Simulation summary

1. Y2FeSi (Amm2): DFT (r2SCAN) nearest neighbours (Fe–Si) 2.46 Å, nearest neighbours (Y–Si) 2.98 Å, nearest neighbours (Y–Fe) 2.99 Å